First-principles data

1. La2Ir4AsP3 in P-4m2: DFT-r2SCAN average Bader volume per La atom 19.1 Å³, average Bader volume per Ir atom 19.1 Å³, average Bader volume per As atom 14.6 Å³, average Bader volume per P atom 14.9 Å³
2. C$_{17}$H$_{12}$ClN$_3$O$_5$ in P$\bar{1}$: r2SCAN+rVV10 average Bader volume per C atom 9.5 Å³, average Bader volume per H atom 5.5 Å³, average Bader volume per O atom 16.1 Å³, average Bader volume per N atom 13.1 Å³, average Bader volume per Cl atom 29.9 Å³
3. WMo in P4/nmm: DFT-r2SCAN average Bader volume per W atom 16.5 Å³, average Bader volume per Mo atom 15.1 Å³
4. BaAu(SeO$_3$)$_2$ in C2/c: DFT-r2SCAN average Bader volume per Ba atom 25.3 Å³, average Bader volume per Au atom 22.6 Å³, average Bader volume per Se atom 15.9 Å³, average Bader volume per O atom 16.2 Å³
5. Ba$_2$Mg$_3$Ge$_4$ in C2/m: DFT-r2SCAN average Bader volume per Ba atom 28.3 Å³, average Bader volume per Mg atom 8.0 Å³, average Bader volume per Ge atom 36.9 Å³
6. La2Rh3ZnSn4 in P-4m2: DFT-r2SCAN average Bader volume per La atom 23.1 Å³, average Bader volume per Rh atom 23.1 Å³, average Bader volume per Zn atom 17.1 Å³, average Bader volume per Sn atom 22.3 Å³
7. Sc2InTe4 in Cmcm: r2SCAN+rVV10 average Bader volume per Sc atom 11.8 Å³, average Bader volume per In atom 23.4 Å³, average Bader volume per Te atom 39.5 Å³
8. Fr$_2$AmO$_3$ in Cmc2$_1$: DFT-r2SCAN average Bader volume per Fr atom 38.4 Å³, average Bader volume per Am atom 18.4 Å³, average Bader volume per O atom 18.0 Å³
9. YZr$_2$Si$_2$ in P4/mbm: DFT-r2SCAN average Bader volume per Y atom 16.6 Å³, average Bader volume per Zr atom 17.9 Å³, average Bader volume per Si atom 23.7 Å³
10. NaCa$_2$GaCl$_6$ in R3: r2SCAN+rVV10 average Bader volume per Na atom 9.6 Å³, average Bader volume per Ca atom 13.1 Å³, average Bader volume per Ga atom 24.7 Å³, average Bader volume per Cl atom 34.5 Å³
11. Cu4Ag in Pmmn: DFT-r2SCAN average Bader volume per Cu atom 11.7 Å³, average Bader volume per Ag atom 16.7 Å³
12. In(SeH)Se in Cc: r2SCAN+rVV10 average Bader volume per In atom 20.9 Å³, average Bader volume per H atom 7.1 Å³, average Bader volume per Se atom 34.7 Å³
13. AuIr₂Y₆Te₃ in #12: r2SCAN+rVV10 average Bader volume per Y atom 16.1 Å³, average Bader volume per Ir atom 34.9 Å³, average Bader volume per Au atom 34.4 Å³, average Bader volume per Te atom 40.5 Å³
14. Cs$_2$CaMgSb$_2$ in P$\bar{4}$m2: r2SCAN+rVV10 average Bader volume per Cs atom 42.5 Å³, average Bader volume per Ca atom 15.6 Å³, average Bader volume per Mg atom 9.6 Å³, average Bader volume per Sb atom 61.5 Å³
15. Sr$_3$RhRu$_2$O$_9$ in P$\bar{3}$m1: DFT-r2SCAN average Bader volume per Sr atom 15.9 Å³, average Bader volume per Rh atom 10.8 Å³, average Bader volume per Ru atom 9.9 Å³, average Bader volume per O atom 11.8 Å³
16. Zr2P in Pnma: DFT-r2SCAN average Bader volume per Zr atom 16.9 Å³, average Bader volume per P atom 22.4 Å³
17. YScMn$_2$Si$_2$C in Cm: DFT-r2SCAN average Bader volume per Y atom 14.4 Å³, average Bader volume per Sc atom 11.2 Å³, average Bader volume per Mn atom 12.9 Å³, average Bader volume per Si atom 21.3 Å³, average Bader volume per C atom 14.4 Å³
18. CaAg4In4 in I4/m: DFT-r2SCAN average Bader volume per Ca atom 14.9 Å³, average Bader volume per Ag atom 23.7 Å³, average Bader volume per In atom 24.5 Å³
19. Hf$_4$Ti$_2$C$_3$S$_3$ in C2/c: DFT-r2SCAN average Bader volume per Hf atom 12.0 Å³, average Bader volume per Ti atom 9.3 Å³, average Bader volume per C atom 14.2 Å³, average Bader volume per S atom 20.2 Å³
20. Hf$_3$ZrZnGa$_{11}$ in P4mm: DFT-r2SCAN average Bader volume per Hf atom 14.8 Å³, average Bader volume per Zr atom 14.8 Å³, average Bader volume per Zn atom 15.3 Å³, average Bader volume per Ga atom 17.5 Å³
21. Ra$_2$InSbO$_6$ in Fm$\bar{3}$m: DFT-r2SCAN average Bader volume per Ra atom 24.2 Å³, average Bader volume per In atom 11.3 Å³, average Bader volume per Sb atom 8.9 Å³, average Bader volume per O atom 13.2 Å³
22. InBi$_3$ in C222: r2SCAN+rVV10 average Bader volume per In atom 26.6 Å³, average Bader volume per Bi atom 32.7 Å³
23. FeSnF4 in P-1: r2SCAN+U average Bader volume per Fe atom 9.8 Å³, average Bader volume per Sn atom 20.2 Å³, average Bader volume per F atom 13.4 Å³
24. Co2Zn in I4/mmm: DFT-r2SCAN average Bader volume per Co atom 11.4 Å³, average Bader volume per Zn atom 11.9 Å³
25. PdP$_3$O$_9$ in Cc: DFT-r2SCAN average Bader volume per Pd atom 12.3 Å³, average Bader volume per P atom 2.9 Å³, average Bader volume per O atom 15.4 Å³
26. Cu$_4$AuGe in Imma: DFT-r2SCAN average Bader volume per Cu atom 11.7 Å³, average Bader volume per Au atom 18.4 Å³, average Bader volume per Ge atom 15.2 Å³
27. Ru$_2$MnAl in P4/mmm: DFT-r2SCAN average Bader volume per Ru atom 18.9 Å³, average Bader volume per Mn atom 9.8 Å³, average Bader volume per Al atom 5.2 Å³
28. Sc$_6$PdTe$_2$ in P$\bar{6}$2m: DFT-r2SCAN average Bader volume per Sc atom 14.7 Å³, average Bader volume per Pd atom 37.1 Å³, average Bader volume per Te atom 37.4 Å³
29. Ta$_2$PtTe$_6$ in C2/m: r2SCAN+rVV10 average Bader volume per Pt atom 20.1 Å³, average Bader volume per Ta atom 15.9 Å³, average Bader volume per Te atom 32.4 Å³
30. Ca$_3$GaAs$_3$ in Cmce: r2SCAN+rVV10 average Bader volume per Ca atom 14.7 Å³, average Bader volume per Ga atom 15.0 Å³, average Bader volume per As atom 38.3 Å³
31. Nb$_3$TeS in P2$_1$/m: DFT-r2SCAN average Bader volume per Nb atom 16.4 Å³, average Bader volume per Te atom 31.3 Å³, average Bader volume per S atom 20.8 Å³
32. C$_{16}$H$_{21}$NO$_2$ in P2$_1$: r2SCAN+rVV10 average Bader volume per C atom 8.9 Å³, average Bader volume per H atom 6.7 Å³, average Bader volume per O atom 15.9 Å³, average Bader volume per N atom 11.0 Å³